Relaxed structures from a DFT study of Al(C2H5)2Cp adsorbed on Al-terminated D023-ZrAl3(110)

They can include metastable forms and reference structures, such as a clean host or a free molecule. Learned potentials proposed many of the starting structures, and made any amorphous part.

A slab (Al111C9H15Zr30), relaxed in rev-vdW-DF2 with the first 80 atoms held:
165
Lattice="16.5987 0 0 -7.5872 14.7631 0 0 0 25" pbc="T T F"
Al 8.299 0 6
Al 15.389 0.738 6
Al 5.881 1.476 6
Al 12.971 2.215 6
Al 3.462 2.953 6
Al 10.552 3.691 6
Al 1.044 4.429 6
Al 8.134 5.167 6
Al -1.375 5.905 6
Al 5.715 6.643 6
Al -3.794 7.382 6
Al 3.296 8.12 6
Al 10.386 8.858 6
Al 0.878 9.596 6
Al 7.968 10.334 6
Al -1.541 11.072 6
Al 5.549 11.81 6
Al -3.959 12.549 6
Al 3.131 13.287 6
Al -6.378 14.025 6
Al 3.546 0.37 7.417
Zr 10.692 1.2 7.417
Zr 1.07 1.753 7.417
Al 8.216 2.583 7.417
Al -1.292 3.323 7.417
Zr 5.854 4.153 7.417
Zr 12.831 4.705 7.417
Al 3.379 5.535 7.417
Al 10.47 6.275 7.417
Zr 1.017 7.105 7.417
Zr 7.994 7.658 7.417
Al -1.458 8.488 7.417
Al 5.633 9.228 7.417
Zr -3.82 10.058 7.417
Zr 3.157 10.611 7.417
Al 10.303 11.441 7.417
Al 0.796 12.181 7.417
Zr 7.942 13.011 7.417
Zr -1.68 13.563 7.417
Al 5.466 14.393 7.417
Al 8.299 0 8.834
Al 15.389 0.738 8.834
Al 5.881 1.476 8.834
Al 12.971 2.215 8.834
Al 3.462 2.953 8.834
Al 10.552 3.691 8.834
Al 1.044 4.429 8.834
Al 8.134 5.167 8.834
Al -1.375 5.905 8.834
Al 5.715 6.643 8.834
Al -3.794 7.382 8.834
Al 3.296 8.12 8.834
Al 10.386 8.858 8.834
Al 0.878 9.596 8.834
Al 7.968 10.334 8.834
Al -1.541 11.072 8.834
Al 5.549 11.81 8.834
Al -3.959 12.549 8.834
Al 3.131 13.287 8.834
Al -6.378 14.025 8.834
Zr 3.488 0.276 10.25
Al 10.634 1.106 10.25
Al 1.127 1.846 10.25
Zr 8.273 2.676 10.25
Zr -1.349 3.229 10.25
Al 5.797 4.059 10.25
Al 12.889 4.799 10.25
Zr 3.436 5.629 10.25
Zr 10.413 6.182 10.25
Al 0.96 7.012 10.25
Al 8.051 7.752 10.25
Zr -1.401 8.582 10.25
Zr 5.576 9.134 10.25
Al -3.877 9.964 10.25
Al 3.214 10.704 10.25
Zr 10.36 11.534 10.25
Zr 0.738 12.087 10.25
Al 7.885 12.917 10.25
Al -1.623 13.657 10.25
Zr 5.523 14.487 10.25
Al 8.295 0.002 11.578
Al 5.881 1.478 11.582
Al 3.46 2.951 11.582
Al 1.044 4.426 11.582
Al -1.373 5.906 11.582
Al -3.789 7.378 11.578
Al 10.386 8.861 11.558
Al 7.965 10.338 11.596
Al 5.554 11.809 11.586
Al 3.135 13.288 11.559
Al 15.369 0.739 11.707
Al 12.979 2.209 11.716
Al 10.532 3.707 11.717
Al 8.146 5.16 11.719
Al 5.7 6.659 11.725
Al 3.317 8.113 11.725
Al 0.865 9.603 11.718
Al -1.518 11.062 11.717
Al -3.968 12.554 11.715
Al -6.369 14.008 11.706
Zr 10.664 1.201 13.037
Zr 1.059 1.737 13.039
Zr 12.838 4.717 13.047
Zr 8.011 7.676 13.048
Zr -3.808 10.034 13.037
Zr 3.164 10.632 13.048
Zr -1.673 13.574 13.047
Zr 5.842 4.148 13.052
Zr 1.019 7.092 13.052
Zr 7.941 13.014 13.115
Al 3.48 0.27 13.431
Al 8.252 2.669 13.406
Al -1.351 3.22 13.432
Al 3.431 5.622 13.418
Al 10.422 6.184 13.406
Al -1.399 8.559 13.406
Al 5.621 9.207 13.433
Al 10.368 11.491 13.369
Al 0.735 12.097 13.407
Al 5.48 14.479 13.367
Al 8.283 0.011 14.227
Al 5.866 1.478 14.229
Al 3.446 2.947 14.225
Al 1.046 4.412 14.226
Al -1.367 5.894 14.229
Al -3.777 7.373 14.227
Al 10.424 8.828 14.183
Al 3.086 13.307 14.185
Al 8.038 10.32 14.315
Al 5.497 11.865 14.287
Al 12.95 2.211 14.534
Al -3.955 12.529 14.531
Al 15.34 0.719 14.615
Al 10.535 3.696 14.552
Al 8.135 5.171 14.555
Al 5.715 6.672 14.559
Al 3.321 8.132 14.559
Al 0.879 9.599 14.556
Al -1.529 11.06 14.552
Al -6.375 13.972 14.614
Al 7.549 12.385 16.015
H 7.894 9.525 16.328
H 10.416 10.716 16.435
H 4.911 11.397 16.374
H 4.822 14.222 16.403
H 2.014 0.739 16.728
C 8.233 10.504 16.737
H -0.31 2.11 16.773
C 5.593 12.179 16.779
C 1.034 0.309 16.93
C -0.207 1.04 16.953
C 9.695 10.366 17.194
C 4.766 13.419 17.158
H 3.698 13.181 17.297
C 15.39 0.18 17.399
H 9.959 9.323 17.435
C -6.809 13.769 17.356
H -6.058 12.998 17.508
H 14.355 0.458 17.581
H 7.573 10.56 17.624
C 8.37 13.627 17.604
H 5.928 11.667 17.703
H 9.877 10.956 18.105
H 5.116 13.848 18.11
H 7.982 12.946 18.369

A slab (Al111C9H15Zr30), relaxed in rev-vdW-DF2 with the first 80 atoms held:
165
Lattice="16.5987 0 0 -7.5872 14.7631 0 0 0 25" pbc="T T F"
Al 8.299 0 6
Al 15.389 0.738 6
Al 5.881 1.476 6
Al 12.971 2.215 6
Al 3.462 2.953 6
Al 10.552 3.691 6
Al 1.044 4.429 6
Al 8.134 5.167 6
Al -1.375 5.905 6
Al 5.715 6.643 6
Al -3.794 7.382 6
Al 3.296 8.12 6
Al 10.386 8.858 6
Al 0.878 9.596 6
Al 7.968 10.334 6
Al -1.541 11.072 6
Al 5.549 11.81 6
Al -3.959 12.549 6
Al 3.131 13.287 6
Al -6.378 14.025 6
Al 3.546 0.37 7.417
Zr 10.692 1.2 7.417
Zr 1.07 1.753 7.417
Al 8.216 2.583 7.417
Al -1.292 3.323 7.417
Zr 5.854 4.153 7.417
Zr 12.831 4.705 7.417
Al 3.379 5.535 7.417
Al 10.47 6.275 7.417
Zr 1.017 7.105 7.417
Zr 7.994 7.658 7.417
Al -1.458 8.488 7.417
Al 5.633 9.228 7.417
Zr -3.82 10.058 7.417
Zr 3.157 10.611 7.417
Al 10.303 11.441 7.417
Al 0.796 12.181 7.417
Zr 7.942 13.011 7.417
Zr -1.68 13.563 7.417
Al 5.466 14.393 7.417
Al 8.299 0 8.834
Al 15.389 0.738 8.834
Al 5.881 1.476 8.834
Al 12.971 2.215 8.834
Al 3.462 2.953 8.834
Al 10.552 3.691 8.834
Al 1.044 4.429 8.834
Al 8.134 5.167 8.834
Al -1.375 5.905 8.834
Al 5.715 6.643 8.834
Al -3.794 7.382 8.834
Al 3.296 8.12 8.834
Al 10.386 8.858 8.834
Al 0.878 9.596 8.834
Al 7.968 10.334 8.834
Al -1.541 11.072 8.834
Al 5.549 11.81 8.834
Al -3.959 12.549 8.834
Al 3.131 13.287 8.834
Al -6.378 14.025 8.834
Zr 3.488 0.276 10.25
Al 10.634 1.106 10.25
Al 1.127 1.846 10.25
Zr 8.273 2.676 10.25
Zr -1.349 3.229 10.25
Al 5.797 4.059 10.25
Al 12.889 4.799 10.25
Zr 3.436 5.629 10.25
Zr 10.413 6.182 10.25
Al 0.96 7.012 10.25
Al 8.051 7.752 10.25
Zr -1.401 8.582 10.25
Zr 5.576 9.134 10.25
Al -3.877 9.964 10.25
Al 3.214 10.704 10.25
Zr 10.36 11.534 10.25
Zr 0.738 12.087 10.25
Al 7.885 12.917 10.25
Al -1.623 13.657 10.25
Zr 5.523 14.487 10.25
Al 8.305 -0.001 11.583
Al 5.879 1.476 11.578
Al 3.458 2.95 11.582
Al 1.043 4.429 11.585
Al -1.375 5.905 11.585
Al 12.805 7.376 11.582
Al 10.387 8.856 11.577
Al 7.966 10.338 11.581
Al 5.545 11.816 11.604
Al 3.137 13.285 11.601
Al 15.37 0.747 11.722
Al 12.988 2.2 11.723
Al 10.541 3.696 11.719
Al 8.159 5.148 11.716
Al 5.719 6.639 11.687
Al 3.314 8.121 11.708
Al 0.873 9.611 11.703
Al -1.545 11.073 11.689
Al -3.987 12.563 11.716
Al -6.367 14.018 11.718
Zr 10.681 1.183 13.049
Zr 5.853 4.125 13.039
Zr 8.021 7.663 13.034
Zr -3.843 10.044 13.039
Zr 7.933 12.992 13.046
Zr -1.687 13.589 13.036
Zr 1.071 1.765 13.051
Zr 12.842 4.712 13.051
Zr 1.022 7.114 13.06
Zr 3.158 10.614 13.119
Al 3.49 0.298 13.405
Al 8.266 2.655 13.406
Al -1.341 3.24 13.407
Al 3.432 5.603 13.399
Al 10.431 6.192 13.404
Al -1.427 8.562 13.395
Al 5.594 9.129 13.396
Al 10.346 11.518 13.405
Al 0.724 12.102 13.392
Al 5.488 14.426 13.351
Al 8.294 0.002 14.229
Al 5.879 1.475 14.23
Al 3.459 2.951 14.233
Al 1.044 4.438 14.235
Al -1.367 5.909 14.235
Al 12.804 7.377 14.233
Al 10.387 8.855 14.229
Al 7.974 10.329 14.223
Al 5.554 11.774 14.329
Al 3.1 13.272 14.317
Al 15.358 0.733 14.549
Al 12.982 2.184 14.55
Al 8.156 5.155 14.546
Al 5.759 6.609 14.453
Al -1.588 11.092 14.458
Al -3.98 12.563 14.546
Al 10.55 3.686 14.552
Al 3.319 8.062 14.599
Al 0.813 9.587 14.572
Al -6.381 14.02 14.552
Al 2.879 10.166 16.085
H 6.454 13.239 16.506
H 3.264 7.219 16.598
H 5.763 8.499 16.62
H 0.132 9.251 16.599
H 0.179 12.034 16.606
H 4.174 14.681 16.553
C 5.467 12.845 16.744
C 4.25 13.618 16.78
C 3.581 8.246 16.884
C 0.913 9.973 16.93
C 5.185 11.565 17.199
H 5.914 10.771 17.344
C 3.231 12.808 17.255
C 5.034 8.2 17.391
C 0.224 11.267 17.397
H 2.209 13.126 17.442
C 3.76 11.469 17.486
H 5.318 7.191 17.731
H 2.898 8.401 17.739
H -0.81 11.085 17.733
H 1.293 9.422 17.811
H 5.174 8.875 18.248
H 0.759 11.709 18.25
H 3.416 10.884 18.351

A slab (Al111C9H15Zr30), relaxed in rev-vdW-DF2 with the first 80 atoms held:
165
Lattice="16.5987 0 0 -7.5872 14.7631 0 0 0 25" pbc="T T F"
Al 8.299 0 6
Al 15.389 0.738 6
Al 5.881 1.476 6
Al 12.971 2.215 6
Al 3.462 2.953 6
Al 10.552 3.691 6
Al 1.044 4.429 6
Al 8.134 5.167 6
Al -1.375 5.905 6
Al 5.715 6.643 6
Al -3.794 7.382 6
Al 3.296 8.12 6
Al 10.386 8.858 6
Al 0.878 9.596 6
Al 7.968 10.334 6
Al -1.541 11.072 6
Al 5.549 11.81 6
Al -3.959 12.549 6
Al 3.131 13.287 6
Al -6.378 14.025 6
Al 3.546 0.37 7.417
Zr 10.692 1.2 7.417
Zr 1.07 1.753 7.417
Al 8.216 2.583 7.417
Al -1.292 3.323 7.417
Zr 5.854 4.153 7.417
Zr 12.831 4.705 7.417
Al 3.379 5.535 7.417
Al 10.47 6.275 7.417
Zr 1.017 7.105 7.417
Zr 7.994 7.658 7.417
Al -1.458 8.488 7.417
Al 5.633 9.228 7.417
Zr -3.82 10.058 7.417
Zr 3.157 10.611 7.417
Al 10.303 11.441 7.417
Al 0.796 12.181 7.417
Zr 7.942 13.011 7.417
Zr -1.68 13.563 7.417
Al 5.466 14.393 7.417
Al 8.299 0 8.834
Al 15.389 0.738 8.834
Al 5.881 1.476 8.834
Al 12.971 2.215 8.834
Al 3.462 2.953 8.834
Al 10.552 3.691 8.834
Al 1.044 4.429 8.834
Al 8.134 5.167 8.834
Al -1.375 5.905 8.834
Al 5.715 6.643 8.834
Al -3.794 7.382 8.834
Al 3.296 8.12 8.834
Al 10.386 8.858 8.834
Al 0.878 9.596 8.834
Al 7.968 10.334 8.834
Al -1.541 11.072 8.834
Al 5.549 11.81 8.834
Al -3.959 12.549 8.834
Al 3.131 13.287 8.834
Al -6.378 14.025 8.834
Zr 3.488 0.276 10.25
Al 10.634 1.106 10.25
Al 1.127 1.846 10.25
Zr 8.273 2.676 10.25
Zr -1.349 3.229 10.25
Al 5.797 4.059 10.25
Al 12.889 4.799 10.25
Zr 3.436 5.629 10.25
Zr 10.413 6.182 10.25
Al 0.96 7.012 10.25
Al 8.051 7.752 10.25
Zr -1.401 8.582 10.25
Zr 5.576 9.134 10.25
Al -3.877 9.964 10.25
Al 3.214 10.704 10.25
Zr 10.36 11.534 10.25
Zr 0.738 12.087 10.25
Al 7.885 12.917 10.25
Al -1.623 13.657 10.25
Zr 5.523 14.487 10.25
Al 5.541 11.815 11.546
Al 5.876 1.478 11.578
Al 3.459 2.952 11.583
Al 1.043 4.428 11.581
Al -1.378 5.907 11.582
Al 12.803 7.378 11.581
Al 10.388 8.855 11.579
Al 7.958 10.33 11.566
Al 0.717 14.76 11.555
Al 15.368 0.749 11.721
Al 12.982 2.203 11.718
Al 10.539 3.7 11.716
Al 8.152 5.152 11.719
Al 5.704 6.646 11.719
Al 3.323 8.113 11.719
Al 0.875 9.613 11.704
Al -1.534 11.072 11.697
Al -3.982 12.563 11.716
Al 3.14 13.278 11.704
Al -6.362 14.019 11.716
Zr 10.671 1.194 13.034
Zr 5.848 4.137 13.048
Zr 1.026 7.107 13.031
Zr 8.016 7.657 13.045
Zr -3.833 10.046 13.037
Zr 7.939 12.996 13.042
Zr -1.682 13.584 13.037
Zr 1.07 1.764 13.05
Zr 12.84 4.711 13.053
Zr 3.176 10.586 13.146
Al 5.63 9.131 13.336
Al 3.492 0.296 13.4
Al 8.261 2.673 13.411
Al -1.348 3.236 13.414
Al 3.428 5.591 13.387
Al 10.43 6.19 13.413
Al -1.401 8.576 13.39
Al 10.363 11.528 13.41
Al 0.773 12.128 13.442
Al 5.465 14.431 13.378
Al 8.272 0.026 14.184
Al 5.869 1.48 14.227
Al 3.459 2.951 14.235
Al 1.04 4.437 14.23
Al -1.362 5.909 14.227
Al -3.783 7.38 14.229
Al 10.397 8.853 14.228
Al 8.011 10.329 14.203
Al 5.618 11.798 14.168
Al 12.965 2.173 14.549
Al -1.559 11.088 14.476
Al -3.97 12.561 14.548
Al 15.362 0.732 14.553
Al 10.546 3.682 14.552
Al 8.144 5.162 14.556
Al 5.714 6.638 14.552
Al 3.315 8.054 14.582
Al 0.846 9.581 14.622
Al 3.124 13.311 14.605
Al -6.373 14.025 14.553
Al 3.789 10.508 15.926
H 6.83 9.315 16.422
C 3.266 13.717 16.6
H 3.952 14.584 16.621
H -0.332 8.52 16.656
H 9.066 0.2 16.811
H 5.985 11.709 16.768
C 0.658 8.913 16.892
C 5.401 10.834 17.119
H 0.28 11.11 17.085
H 1.864 7.04 17.163
C 1.8 8.124 17.235
C 0.966 10.268 17.163
H 3.785 12.933 17.176
H 1.21 13.266 17.247
C 1.949 14.084 17.291
C 6.368 9.668 17.36
C 2.307 10.339 17.633
C 2.794 8.982 17.713
H 5.866 8.789 17.795
H 7.188 9.946 18.042
H 3.758 8.674 18.115
H 4.985 11.171 18.088
H 2.717 11.197 18.165
H 2.088 14.347 18.353

A slab (Al111C9H15Zr30), relaxed in rev-vdW-DF2 with the first 80 atoms held:
165
Lattice="16.5987 0 0 -7.5872 14.7631 0 0 0 25" pbc="T T F"
Al 8.299 0 6
Al 15.389 0.738 6
Al 5.881 1.476 6
Al 12.971 2.215 6
Al 3.462 2.953 6
Al 10.552 3.691 6
Al 1.044 4.429 6
Al 8.134 5.167 6
Al -1.375 5.905 6
Al 5.715 6.643 6
Al -3.794 7.382 6
Al 3.296 8.12 6
Al 10.386 8.858 6
Al 0.878 9.596 6
Al 7.968 10.334 6
Al -1.541 11.072 6
Al 5.549 11.81 6
Al -3.959 12.549 6
Al 3.131 13.287 6
Al -6.378 14.025 6
Al 3.546 0.37 7.417
Zr 10.692 1.2 7.417
Zr 1.07 1.753 7.417
Al 8.216 2.583 7.417
Al -1.292 3.323 7.417
Zr 5.854 4.153 7.417
Zr 12.831 4.705 7.417
Al 3.379 5.535 7.417
Al 10.47 6.275 7.417
Zr 1.017 7.105 7.417
Zr 7.994 7.658 7.417
Al -1.458 8.488 7.417
Al 5.633 9.228 7.417
Zr -3.82 10.058 7.417
Zr 3.157 10.611 7.417
Al 10.303 11.441 7.417
Al 0.796 12.181 7.417
Zr 7.942 13.011 7.417
Zr -1.68 13.563 7.417
Al 5.466 14.393 7.417
Al 8.299 0 8.834
Al 15.389 0.738 8.834
Al 5.881 1.476 8.834
Al 12.971 2.215 8.834
Al 3.462 2.953 8.834
Al 10.552 3.691 8.834
Al 1.044 4.429 8.834
Al 8.134 5.167 8.834
Al -1.375 5.905 8.834
Al 5.715 6.643 8.834
Al -3.794 7.382 8.834
Al 3.296 8.12 8.834
Al 10.386 8.858 8.834
Al 0.878 9.596 8.834
Al 7.968 10.334 8.834
Al -1.541 11.072 8.834
Al 5.549 11.81 8.834
Al -3.959 12.549 8.834
Al 3.131 13.287 8.834
Al -6.378 14.025 8.834
Zr 3.488 0.276 10.25
Al 10.634 1.106 10.25
Al 1.127 1.846 10.25
Zr 8.273 2.676 10.25
Zr -1.349 3.229 10.25
Al 5.797 4.059 10.25
Al 12.889 4.799 10.25
Zr 3.436 5.629 10.25
Zr 10.413 6.182 10.25
Al 0.96 7.012 10.25
Al 8.051 7.752 10.25
Zr -1.401 8.582 10.25
Zr 5.576 9.134 10.25
Al -3.877 9.964 10.25
Al 3.214 10.704 10.25
Zr 10.36 11.534 10.25
Zr 0.738 12.087 10.25
Al 7.885 12.917 10.25
Al -1.623 13.657 10.25
Zr 5.523 14.487 10.25
Al 8.295 0.002 11.578
Al 5.881 1.478 11.582
Al 3.459 2.952 11.582
Al 1.044 4.426 11.582
Al -1.373 5.906 11.582
Al -3.79 7.378 11.578
Al 10.386 8.862 11.558
Al 7.965 10.338 11.593
Al 5.554 11.81 11.587
Al 3.135 13.288 11.559
Al 15.369 0.739 11.707
Al 12.979 2.209 11.716
Al 10.532 3.707 11.717
Al 8.146 5.159 11.719
Al 5.7 6.659 11.725
Al 3.317 8.113 11.725
Al 0.865 9.603 11.718
Al -1.517 11.062 11.717
Al -3.968 12.554 11.715
Al -6.368 14.008 11.707
Zr 10.665 1.2 13.037
Zr 1.06 1.736 13.039
Zr 12.838 4.717 13.047
Zr 8.011 7.675 13.048
Zr -3.807 10.034 13.036
Zr 3.165 10.632 13.048
Zr -1.673 13.574 13.047
Zr 5.842 4.148 13.052
Zr 1.019 7.092 13.052
Zr 7.942 13.014 13.116
Al 3.48 0.27 13.432
Al 8.252 2.668 13.406
Al -1.351 3.22 13.431
Al 3.431 5.621 13.418
Al 10.423 6.183 13.407
Al -1.398 8.559 13.406
Al 5.621 9.206 13.433
Al 10.369 11.491 13.367
Al 0.736 12.096 13.407
Al 5.481 14.478 13.367
Al 8.283 0.011 14.227
Al 5.866 1.478 14.229
Al 3.446 2.947 14.225
Al 1.046 4.412 14.226
Al -1.367 5.893 14.229
Al -3.776 7.372 14.227
Al 10.425 8.826 14.182
Al 3.086 13.306 14.185
Al 8.04 10.317 14.309
Al 5.501 11.864 14.291
Al 12.951 2.21 14.533
Al -3.954 12.528 14.531
Al 15.34 0.719 14.614
Al 10.536 3.696 14.552
Al 8.135 5.17 14.555
Al 5.715 6.671 14.559
Al 3.321 8.132 14.559
Al 0.879 9.599 14.555
Al -1.529 11.06 14.552
Al -6.374 13.971 14.616
Al 7.552 12.38 16.017
H 7.908 9.534 16.34
H 10.43 10.746 16.414
H 4.906 11.384 16.351
H 4.793 14.189 16.413
H 2.003 0.75 16.731
C 8.253 10.513 16.745
H -0.324 2.117 16.764
C 5.593 12.155 16.77
C 1.022 0.319 16.931
C -0.221 1.048 16.945
C 9.723 10.378 17.177
C 4.768 13.388 17.172
H 3.707 13.141 17.346
C 15.376 0.187 17.39
H 9.998 9.333 17.397
C -6.82 13.781 17.361
H -6.069 13.011 17.52
H 14.34 0.465 17.567
H 7.609 10.569 17.642
C 8.357 13.637 17.603
H 5.924 11.621 17.682
H 9.914 10.954 18.095
H 5.145 13.823 18.11
H 7.969 12.955 18.368
